clean (111) facet of Cu, inhibitor layer of acetic acid (bound by AcOH → C2H3O2* + ½ H2), 1.48 nm² cell | rev-vdW-DF2//r²SCAN+rVV10 (remark: r2SCAN+rVV10 missed its lab check on layers' densities and losses) | θ_sat, until sites run out or further molecules gain over 0.5 eV less than the first: 6.7 molecules per nm²
amorphous Al2O3 with 7.2×10¹⁴ OH/cm², inhibitor layer of (diethylamino)trimethylsilane (bound by SiMe3(NEt2) + H* → SiC3H9* + C4H11N), 1.11 nm² cell | rev-vdW-DF2//r²SCAN+rVV10 (remark: r2SCAN+rVV10 missed its lab check on layers' densities and losses; one patch of a glass that a learned potential made; the slab has a lower form; this layer may not form) | θ_sat, until sites run out or further molecules gain over 0.5 eV less than the first: 2.7 molecules per nm²